Calculated properties

Q: What does r²SCAN+rVV10 give for a 2-atom Sn cluster on TiN(111), with a full layer of O in the places of the next N (lowest heaped or upright form) (remark: the heaped form may be barely stable, or a saddle; an idealized termination)?
A: The shortest Sn-Sn distance within the cluster is 2.80 Å, the shortest distance to a surface O atom is 2.15 Å, the net Bader charge on the cluster is 1.39 e, the net Hirshfeld spin moment on the cluster is 1.9 μB and the adhesion energy against the free cluster frozen in this shape (positive if bound) is 1.32 eV.

Task: estimate the r²SCAN+rVV10 result for a 5-atom Sn cluster on bare TaC(100) (lowest flat-lying form).
Answer: shortest Sn-Sn distance within the cluster 3.20 Å, shortest distance to a surface C atom 2.25 Å, net Bader charge on the cluster 0.83 e, net Hirshfeld spin moment on the cluster 0.0 μB and adhesion energy against the free cluster frozen in this shape (positive if bound) 10.38 eV